At the DFT-r2SCAN level, monoclinic BiCuO2 in C2/c shows a D_calc of 7.01 g/cm3, an energy above the lowest-energy combination of other phases of 113 meV/atom and a cohesion energy of 3.87 eV per atom.
At the derived from HSE06, and from the study of doping limits (r2SCAN+rVV10, against HSE06's band edges) level, monoclinic Li4CdGe2Te3S4 in C2 shows a separation of the n-type and p-type Fermi-level pinning energies of 0.80 eV.
At the DFT-r2SCAN level, the (10-11) hexagonal Ni3Ga2Ge surface in P63/mmc (spin polarisation off) shows a specific surface energy of 1.66 J/m2.
According to HSE06+D3, orthorhombic CsKWS4 in Pnma has a volume of 28.9 Å3/atom.
At the r2SCAN+rVV10 level, triclinic Na2InGaGe4N8 in P1 shows a D_calc of 5.35 g/cm3, an energy above the lowest-energy combination of other phases of 42 meV/atom and a cohesion energy of 4.27 eV per atom.
At the HSE06+D3 level, Cs2Mg2AlSbTe3 in Cm shows a theoretical minimum direct band gap of 2.47 eV, a theoretical energy gap including spin-orbit interaction of 2.27 eV, a D_calc of 4.53 g/cm3 and an energy above the lowest-energy combination of other phases of 57 meV/atom.
At the DFT-r2SCAN level, monoclinic KCa2La2Fe2TiSbO12 in P21 shows a maximum local moment m_max of 3.38 Bohr magnetons, a saturation magnetization of 0.00 T and a magnetic energy difference ΔE = E_other − E_FM (lowest-energy other order) of -84 meV per magnetic atom.
According to DFT-r2SCAN, monoclinic KTi6C4O4 in P21/m has a volume of 12.0 Å3/atom.